First-principles data

| crystal | symmetry | case | functional | result |
|---|---|---|---|---|
| SrSn2Te3 | P-3m1 | - | r²SCAN | formation energy -0.8 eV per atom |
| PbPd9Sn2 | P-3m1, #164 | - | MACE-MPA-0 (machine-learned potential) | transverse speed of sound in a polycrystal 2.157 km/s; elastic Debye temperature 280.4 K |
| dinickel boride (001) surface | Pnma, #62 | 9.3 Å film | HSE12 | density of states within about 0.2 eV of the Fermi level 0.315 states/eV per atom |
| SnGeZrF8 | Cm | - | r2SCAN-L | hole mass (harmonic mean over directions) 1.482 m_e |